Simulation summary

Formula & System & Functional & Remark & Thermodynamic energy threshold E_thr at 0 K [eV] \\
\hline
gas-phase dissociative electron attachment e⁻ + GaMe2(CH2Ph) → GaMe(CH2Ph) + CH3⁻ & - & PBE0-D3(BJ)//ωB97X-D3(BJ) & not checked against measurements & 3.15 \\
the gas-phase dissociative electron attachment e⁻ + MoO2Cl(OEt) → MoO2Cl + OEt⁻ & - & ωB97M-V//ωB97X-D3(BJ) & not checked against measurements & 2.51 \\
gas-phase dissociative ionization e⁻ + Ir(C5Me5)(cod) → Ir(C5Me5)⁺ + cod + 2 e⁻ & cod: 1,5-cyclooctadiene & ωB97M-V//ωB97X-D3(BJ) & not checked against measurements & 10.86 \\
gas-phase dissociative electron attachment e⁻ + SiH3(Me-amd) → SiH3⁻ + Me-amd & Me-amd: N,N'-dimethylacetamidinato & r2SCAN-D4//ωB97X-D3(BJ) & not checked against measurements & 2.28 \\
the gas-phase dissociative ionization e⁻ + GaMe(NEt2) → Ga(NEt2) + CH3⁺ + 2 e⁻ & - & B2GP-PLYP-D3(BJ)//ωB97X-D3(BJ) & not checked against measurements & 10.83 \\
gas-phase dissociative ionization e⁻ + GaMe(CF3) → Ga(CF3)⁺ + CH3 + 2 e⁻ & - & ωB97M-V//ωB97X-D3(BJ) & not checked against measurements & 9.80 \\
O-loss channel forming VBr⁻ in DEA to gaseous VOBr & - & PBE0-D3(BJ)//ωB97X-D3(BJ) & not checked against measurements; a ground state's spin is unsure & 5.20 \\
gas-phase dissociative electron attachment e⁻ + AlMe2Br → AlMeBr⁻ + CH3 & - & B2GP-PLYP-D3(BJ)//ωB97X-D3(BJ) & not checked against measurements & 1.88 \\
dissociative electron capture by gaseous SeO2(OH)2 to form the SeO2(OH)⁻ anion and neutral OH & - & PBE0-D3(BJ)//ωB97X-D3(BJ) & not checked against measurements & -1.05 \\
gas-phase electron-impact dissociative ionization CoCl2(AsH3) + e⁻ → AsH3⁺ + CoCl2 + 2e⁻ & - & PBE0-D3(BJ)//ωB97X-D3(BJ) & not checked against measurements & 10.30 \\
the gas-phase dissociative ionization e⁻ + AlMe(AsH3) → AlMe + AsH3⁺ + 2 e⁻ & - & B2GP-PLYP-D3(BJ)//ωB97X-D3(BJ) & not checked against measurements & 9.76 \\
gas-phase dissociative ionization e⁻ + Hf(OMe)4(NCMe) → Hf(OMe)3(NCMe)⁺ + OCH3 + 2 e⁻ & NCMe: acetonitrile & B2GP-PLYP-D3(BJ)//ωB97X-D3(BJ) & not checked against measurements & 8.86 \\
gas-phase ion-pair formation e⁻ + TaF5(NCMe) → TaF4(NCMe)⁺ + F⁻ + e⁻ & NCMe: acetonitrile & B2GP-PLYP-D3(BJ)//ωB97X-D3(BJ) & not checked against measurements & 8.93 \\
gas-phase ion-pair formation e⁻ + OsMe → Os⁺ + CH3⁻ + e⁻ & - & r2SCAN-D4//ωB97X-D3(BJ) & not checked against measurements & 11.06 \\
the gas-phase dissociative electron attachment e⁻ + SiF3(acac) → SiF2(acac)⁻ + F & acac: acetylacetonato & B2GP-PLYP-D3(BJ)//ωB97X-D3(BJ) & not checked against measurements & 4.61 \\
gas-phase dissociative electron attachment e⁻ + AlMe2(NHtBu) → AlMe(NHtBu)⁻ + CH3 & - & r2SCAN-D4//ωB97X-D3(BJ) & not checked against measurements & 2.43 \\
gas-phase ion-pair formation e⁻ + AlMe2(Me-amd) → AlMe(Me-amd)⁺ + CH3⁻ + e⁻ & Me-amd: N,N'-dimethylacetamidinato & PBE0-D3(BJ)//ωB97X-D3(BJ) & not checked against measurements & 8.55 \\
gas-phase DI channel e⁻ + SnClBr2 → 2e⁻ + SnBr2⁺ + Cl & - & B2GP-PLYP-D3(BJ)//ωB97X-D3(BJ) & not checked against measurements & 11.33 \\
gas-phase dissociative electron attachment e⁻ + pyridazine → C4H3N2⁻ (SMILES [c]1ccnnc1) + H & - & ωB97M-V//ωB97X-D3(BJ) & not checked against measurements & 2.90 \\
the gas-phase dissociative electron attachment e⁻ + Htriaz → (CH3)2CHNHNNC(CH3)2 + H⁻ & parent molecule: 1,3-diisopropyltriazene & PBE0-D3(BJ)//ωB97X-D3(BJ) & not checked against measurements & 2.49 \\
gas-phase dissociative electron attachment e⁻ + CuCp(NCMe) → Cu(NCMe) + Cp⁻ & NCMe: acetonitrile & B2GP-PLYP-D3(BJ)//ωB97X-D3(BJ) & not checked against measurements & 1.74 \\
the gas-phase ion-pair formation e⁻ + AlMe2(NSi2H6) → AlMe2⁺ + NSi2H6⁻ + e⁻ & - & B2GP-PLYP-D3(BJ)//ωB97X-D3(BJ) & not checked against measurements & 8.19 \\
gas-phase dissociative electron attachment e⁻ + Si(CH2tBu)Cl3 → Si(CH2tBu)Cl2 + Cl⁻ & - & PBE0-D3(BJ)//ωB97X-D3(BJ) & not checked against measurements & 1.10 \\
the gas-phase dissociative ionization e⁻ + Rh(O2CH)2 → Rh(O2CH)⁺ + O2CH + 2 e⁻ & - & r2SCAN-D4//ωB97X-D3(BJ) & not checked against measurements & 12.19 \\
the gas-phase dissociative ionization e⁻ + Hthd → thd⁺ (rearranged) + H + 2 e⁻ & parent molecule: 2,2,6,6-tetramethyl-3,5-heptanedione (enol), thd: the neutral radical of the 2,2,6,6-tetramethyl-3,5-heptanedionato ligand & B2GP-PLYP-D3(BJ)//ωB97X-D3(BJ) & this method's mean absolute error is over its lab check's limit & 10.12 \\
gas-phase dissociative ionization e⁻ + GaMe3 → GaMe2 + CH3⁺ + 2 e⁻ & - & r2SCAN-D4//ωB97X-D3(BJ) & not checked against measurements & 13.13 \\
the gas-phase dissociative ionization e⁻ + AsH2(SiH3) → AsH(SiH3) + H⁺ + 2 e⁻ & - & r2SCAN-D4//ωB97X-D3(BJ) & not checked against measurements & 16.64 \\
the gas-phase dissociative ionization e⁻ + MoSCl → MoS + Cl⁺ + 2 e⁻ & - & B2GP-PLYP-D3(BJ)//ωB97X-D3(BJ) & not checked against measurements & 17.46 \\
gas-phase dissociative ionization e⁻ + In(SiMe3)Cl2 → In(SiMe3)Cl⁺ (rearranged) + Cl + 2 e⁻ & - & PBE0-D3(BJ)//ωB97X-D3(BJ) & not checked against measurements & 8.93 \\
gas-phase dissociative electron attachment e⁻ + ZrCl(NMe2) → Zr(NMe2) + Cl⁻ & - & CCSD(T)//ωB97X-D3(BJ) & not checked against measurements; a ground state's spin is unsure & 1.56 \\
the gas-phase dissociative electron attachment e⁻ + Me2C=CH2 → CH3C(CH)CH3 + H⁻ & parent molecule: isobutene & ωB97M-V//ωB97X-D3(BJ) & not checked against measurements & 4.03 \\
the gas-phase dissociative ionization e⁻ + MnCp(NH2) → Mn(NH2) + Cp⁺ + 2 e⁻ & - & r2SCAN-D4//ωB97X-D3(BJ) & not checked against measurements; a ground state's spin is unsure & 11.42 \\